DFT results

Calculations on ZnMnRuO6 (space group P42nm) with r²SCAN+U yield an energy separation to the next valence band of the same spin of 0.00 eV.
With r²SCAN+rVV10, we obtain for Ca2IBr3 (space group P-3m1) an abs(CQ) for Br of 23.0 MHz and a highest nuclear quadrupole resonance frequency of bromine of 11.9 MHz.
With r2SCAN, we obtain for Ca4MgPt (space group F-43m) a volume of 31.1 Å³/atom.
With r2SCAN, we obtain for Ti4Fe3Co (space group Pmmm) a magnetization of 0.13 T and a spin polarization P at the Fermi energy of 49 %.
With r2SCAN, we obtain for Ba2Pt6GeAs (space group R-3m) a density of states at the Fermi level with spin-orbit coupling of 0.42 per eV per atom.
Calculations on MgCoTi(PO4)3 (space group R3c) with r²SCAN+U yield a heat of formation of -2.55 eV/atom.
Calculations on Zn2NI (space group Pnma) with r2SCAN yield an abs(CQ) for I of 143 MHz and a highest nuclear quadrupole resonance frequency of iodine of 40.3 MHz.
Calculations on InSb2Se (space group P21/m) with r²SCAN+rVV10 yield an imaginary dielectric function ε2 (interband only) at 3 eV of 16 and an imaginary dielectric function ε2 (interband only) at 5 eV of 6.5.